PdCuAu₂ [P4/mmm, tetragonal] / r2SCAN meta-GGA / distance between the nearest copper and gold atoms: 2.66 Å / distance between the nearest palladium and gold atoms: 2.81 Å
FrAsP₂O₈ [P-3, trigonal] / r²SCAN shifted to the HSE06 gap / threshold energy for direct absorption of 1 per micrometer: 5.70 eV / computed onset–gap separation (E_onset − E_gap): 0.28 eV / threshold energy for direct absorption of 10 per micrometer: 5.82 eV / 589 nm absorption coefficient due to k-conserving transitions: 0.00 per μm / maximum theoretical PV efficiency for a 0.5-micrometer-thick absorber (direct absorption only): 0.0 %